DFT results

| Crystal | Space group | System | Theory | Remark | Result |
|---|---|---|---|---|---|
| WMoAl₁₀ | P312, #149 | - | DFT-PBE | - | density of states within about 0.4 eV of the Fermi level 0.199 states/eV per atom |
| RuNiSi₄ | P4/mmm, #123 | iridium incorporated on the ruthenium sublattice, 1 in 4 | DFT-PBE | - | density of states within about 0.4 eV of the Fermi level 0.313 states/eV per atom |
| Ti₄Si₃Ge | Fmmm, #69 | aluminum incorporated on the silicon sublattice (next to 4 Si and 8 Ti), 8.33% Al | optB88-vdW | - | density of states within about 0.4 eV of the Fermi level 0.611 states/eV per atom |
| theta-CuGa2 | P4/mmm | Pt substituting for Cu, 1 in 8 | DFT-r2SCAN | - | density of states within about 0.4 eV of the Fermi level 0.237 states/eV per atom |
| TaWSi₄ | C2/m, #12 | neutral missing tantalum atom, 36-atom cell | DFT-PBEsol | - | density of states within about 0.4 eV of the Fermi level 0.286 states/eV per atom |
| ZnIn₂ | I4/mcm, #140 | cadmium incorporated on the zinc sublattice, 12.5% Cd | DFT-PBEsol | doubtful: the k-mesh, or the interpolation on it, may be too coarse | density of states within about 0.4 eV of the Fermi level 0.362 states/eV per atom |
| Ta₆NbC₇ | R-3m, #166 | silicon incorporated on the carbon sublattice (site 4 of 4), 14.3% Si | revTPSS | - | density of states within about 0.4 eV of the Fermi level 0.415 states/eV per atom |
| Al₄HfZrC₅ | R3m, #160 | - | revPBE | - | density of states within about 0.4 eV of the Fermi level 0.151 states/eV per atom |
| Y₃InP₄ | Pm-3m, #221 | neutral missing phosphorus atom (next to 6 Y), 32-atom cell | optB88-vdW | - | density of states within about 0.4 eV of the Fermi level 0.267 states/eV per atom |
| HgBa₂CuO₄ | P4/mmm, #123 | - | DFT-PBEsol | - | density of states within about 0.4 eV of the Fermi level 0.117 states/eV per atom |
| TiVS₂Se₂ | P3m1, #156 | chlorine incorporated on the sulfur sublattice (next to 3 Ti), 25% Cl | DFT-r2SCAN | - | density of states within about 0.4 eV of the Fermi level 0.231 states/eV per atom; spin polarisation near the Fermi level 6.78 %; net spin moment of the cell 2.821 μB; largest spin moment on one atom 1.064 μB |
| HfZr₂N₃ | P-3m1, #164 | carbon incorporated on the nitrogen sublattice (next to 6 Zr), 16.7% C | DFT-PBEsol | - | density of states within about 0.4 eV of the Fermi level 0.289 states/eV per atom |
| VMo₃N₄ | P6₃/mmc, #194 | - | RPBE | - | density of states within about 0.4 eV of the Fermi level 0.486 states/eV per atom |
| ZrMoS₃Te | P3m1, #156 | vanadium incorporated on the zirconium sublattice, 1 in 4 | DFT-PBE | - | density of states within about 0.4 eV of the Fermi level 0.373 states/eV per atom; spin polarisation near the Fermi level 10.19 %; net spin moment of the cell 2.727 μB; largest spin moment on one atom 1.851 μB |
| Ti₄AlSi₃ | I4/mmm, #139 | arsenic incorporated on the silicon sublattice (next to 4 Si and 8 Ti), 16.7% As | DFT-PBEsol | - | density of states within about 0.4 eV of the Fermi level 0.629 states/eV per atom |
| Fe₆GaBi | P-6m2, #187 | manganese incorporated on the iron sublattice (site 1 of 2), 1 in 18 | DFT-PBEsol | - | density of states within about 0.4 eV of the Fermi level 0.799 states/eV per atom; spin polarisation near the Fermi level -13.29 %; net spin moment of the cell 39.46 μB; largest spin moment on one atom 2.346 μB |